At the r²SCAN+U level, Ba$_4$Mn$_2$PtO$_{10}$ (barium manganese platinum oxide) in Cmce, no. 64 shows a bulk modulus B$_0$ of 106 GPa.
According to r²SCAN, ordered In$_{0.25}$Ga$_{0.75}$N in Cm, no. 8 has a bulk modulus B$_0$ of 177 GPa.
According to r²SCAN, intermetallic Mn$_3$Pd$_3$Pt$_2$ in Cmmm, no. 65 has a bulk modulus B$_0$ of 167 GPa.
According to r²SCAN, SrRhPd2B in P4/mmm has a bulk modulus B$_0$ of 133 GPa.
At the r²SCAN+rVV10 level, Ba2SiTe4 in P21/m shows a bulk modulus B$_0$ of 26 GPa.
At the r²SCAN level, intermetallic FeCo$_3$ in C2/m, no. 12 shows a bulk modulus B$_0$ of 201 GPa.
At the r²SCAN level, TiRuAs (titanium ruthenium arsenide) in Ima2, no. 46 shows a bulk modulus B$_0$ of 201 GPa.
According to r²SCAN+rVV10, Y$_2$PTe in R-3m, no. 166 has a bulk modulus B$_0$ of 79 GPa.
According to r²SCAN+rVV10, Sr$_2$CuAgSb$_2$ (strontium copper silver antimonide) in P-6m2, no. 187 has a bulk modulus B$_0$ of 52 GPa.
According to r²SCAN, SmOCl in P4/nmm, no. 129 has a bulk modulus B$_0$ of 86 GPa.
According to r²SCAN, Y$_{11}$Nb$_3$O$_{24}$ (yttrium niobium oxide) in P1, no. 1 has a bulk modulus B$_0$ of 155 GPa.
At the r²SCAN level, Zn3(AsO4)2 in C2/c shows a bulk modulus B$_0$ of 24 GPa.
At the r²SCAN+rVV10 level, C4H6FN3Zn in I-42d shows a bulk modulus B$_0$ of 39 GPa.
At the r²SCAN level, FeCo$_2$B (iron cobalt boride) in Pnma, no. 62 shows a bulk modulus B$_0$ of 233 GPa.
According to r²SCAN, Ti4AlGeC2 in P-6m2 has a bulk modulus B$_0$ of 156 GPa.
According to r²SCAN+rVV10, GeSb4S7 in P21/m has a bulk modulus B$_0$ of 28 GPa.